Ni8OSe15 (space group P1) / r2SCAN / calculated density: 6.36 g/cm3 / energy above the convex hull of competing phases: 64 meV per atom / cohesive energy E_c: 3.57 eV/atom
Mg6Sb2Te3 (space group Imm2) / r2SCAN+rVV10 / bulk modulus B_0: 38 GPa
MgB2C2 (space group R-3c) / r2SCAN / calculated density: 2.45 g/cm3 / energy above the convex hull of competing phases: 42 meV per atom / cohesive energy E_c: 6.05 eV/atom
Li2La8Si6O24(O2) (space group P-3) / r2SCAN / bulk modulus B_0: 90 GPa